Calculated properties

Q: What does rev-vdW-DF2 give for the reaction SiH3CH3* → SiH2CH3* + H* on Ru/Si-terminated CsCl-type RuSi(110) precovered with 13.4 O per nm² (0.97 nm² cell) (remark: this method missed its lab check on clean surfaces' barriers; the layer has a lower arrangement that the search missed; the surface itself rearranges; counts from the reactant's rearranged layer; the top may be too high, as its layer is in a higher form than the reactant's; may include a further rebuilding of the surface; the barrier may be too low, as DFT didn't follow the whole path; it binds differently on the clean surface)?
A: The ΔEa,app (covered − clean), with gas-phase reference states is 2.41 eV.